DFT results

The band of the symmetric C-H stretch of CH3 bonded to Pt (3 modes per cell) at the reacting site after the step Pt(MeCp)Me3 → C9H15Pt* + H* (Pt(MeCp)Me3 dissociates at a C-H bond of the ring's methyl) on Ru(0001), with a quarter layer of O in hcp hollows (2×2) (cell area 1.0 nm²) was studied in PBEsol (remark: the product may have lower forms), where its ⟨d⟩ of the stretching bonds equals 1.103 Å.

Within r²SCAN+rVV10, the reaction O-H* + NbF5 → O-NbF4* + HF (first ligand exchange) on hydroxylated α-Al₂O₃(0001) with 15.3 bridging OH per nm² (1.37 nm² supercell) is found to have a calculated electronic gap of the thin slab model with its surface states prior to the reaction step of 4.98 eV, a calculated thin-slab band gap including surface states at the transition state of 3.62 eV and a calculated thin-slab Eg including surface states after reaction and desorption of any gaseous byproduct of 4.19 eV.